the gas-phase ion-pair formation e⁻ + MnO(OH) → Mn(OH)⁺ + O⁻ + e⁻; r2SCAN-D4//ωB97X-D3(BJ) (remark: not checked against measurements); thermochemical onset at 0 K: 10.52 eV